Calculated properties

Ag6InGa8 (space group R-3), neutral Ag vacancy, 30-atom cell, from the pure elements; DFT-HSE06 (remark: doubtful: it includes the strain energy of another functional's geometry); formation enthalpy 0.39 eV
AgBr2Cl2Cs2Li (space group #25); N12; optical reflectivity at a wavelength of 589 nm 8.567 %; n at 589 nm 1.828; Im(ñ) at 589 nm 0.000; n at 193 nm 2.451; Im(ñ) at 193 nm 0.557
P3SbTi (space group #6); DFT-HSE06; atomic volume 18.6 Å^3/atom
ordered SnS0.25Se1.75 (space group #8), freestanding sheet, 2 layers; DFT-PBEsol (remark: doubtful); effective mass of electrons 0.31 mₑ
LaMgSi2 (space group #141), Hf substituting for La, 1 in 8; optB88-vdW; density of states N(E) averaged over approximately EF ± 0.4 eV 0.265 states/eV per atom
Cu2GeS3 (copper germanium sulfide) (space group #44), Mg substituting for Cu, 1 in 10; vdW-DF2; density of states N(E) averaged over approximately EF ± 0.4 eV 0.147 states/eV per atom
Fe3SiZr2 (space group #194); r2SCAN+rVV10; density of states N(E) averaged over approximately EF ± 0.4 eV 0.465 states/eV per atom; spin polarisation of the electronic states near the Fermi level 4.25 %; maximum site-projected spin moment 2.232 μ_B
SrCaRu2Pb4O12 (space group P-1); DFT-r2SCAN; net magnetization 0.20 μB/atom
ZrV2O7 (zirconium vanadate) (space group #205); DD-r2SCANH; calculated max. energy gap near EF 5.176 eV; calculated highest occupied to lowest unoccupied eigenvalue gap 5.176 eV; vs measured: optical gap = 2.05 eV (ceramic, 298 K, UV-vis absorption)
HfNi6Si6(10-11) slab (space group #191), 3.7 Å film; DFT-r2SCAN; ⟨dNN⟩ 2.332 Å; slab thickness between the outermost nuclei 2.432 Å; shortest interatomic distance 2.297 Å
MoN (molybdenum mononitride) (space group #194), Hf substituting for Mo (site 1 of 2), 1 in 36; BEEF-vdW; density of states N(E) averaged over approximately EF ± 0.4 eV 0.423 states/eV per atom
EuNiGe3 (space group I4mm), neutral Ni vacancy, 25-atom cell; optPBE-vdW; density of states N(E) averaged over approximately EF ± 0.4 eV 1.139 states/eV per atom; spin polarisation of the electronic states near the Fermi level 71.68 %; total spin magnetic moment of the cell 33.71 μ_B; maximum site-projected spin moment 6.498 μ_B
P7Ru12Sc2 (space group #174); HSEsol; density of states N(E) averaged over approximately EF ± 0.4 eV 0.338 states/eV per atom
BaTeI (space group Immm); EV93 (remark: doubtful); effective mass of electrons 0.45 mₑ
Hf3Si(100) slab (space group #82), 10.8 Å film; DFT-PBEsol; density of states N(E) averaged over approximately EF ± 0.2 eV 0.904 states/eV per atom
SnTi3 (space group #221), Ca substituting for Sn, 1 in 8; r2SCAN+SOC; substitution energy 3.76 eV
Zr2TiS6 (space group P-3m1), neutral Zr vacancy, 36-atom cell, from the pure elements; BEEF-vdW (remark: doubtful: it includes the strain energy of another functional's geometry); formation enthalpy 8.75 eV
MgAg2SiSSe3 (space group Cm), Br substituting for Se (site 1 of 2), 1 in 12; DFT-PBEsol; total spin magnetic moment of the cell 0.926 μ_B; maximum site-projected spin moment 0.213 μ_B
AuPd3(100) slab (space group #139), 3.9 Å film; DFT-PBEsol; surface energy γ 1.80 J/m2
MgMo2O5 (space group Cmcm), S substituting for O (next to 1 Mg and 3 Mo), 1 in 30; DFT-PBEsol (remark: doubtful: the cells may differ in a second way, such as a distortion that only some of them made, so their differences needn't come from the stated change); density of states N(E) averaged over approximately EF ± 0.4 eV 0.372 states/eV per atom
MgFeCr4O8 (space group Imm2), neutral O vacancy (site 2 of 4), 28-atom cell; HSEsol; total spin magnetic moment of the cell 8 μ_B; maximum site-projected spin moment 3.451 μ_B
Mg2Cd3Zn3O8 (space group Pm), neutral O vacancy (site 2 of 8), 32-atom cell, from the pure elements; DFT-HSE06; formation enthalpy 3.41 eV
AgNb3O8 (space group #8); DFT-HSE06; cell parameter a 13.07 Å; unit cell dimension b 3.808 Å; unit cell dimension c 7.315 Å; conventional unit-cell parameter β 106.4 °
AgLi5O4 (space group #12); PBEsol+U+D3(BJ); effective mass of electrons 0.96 mₑ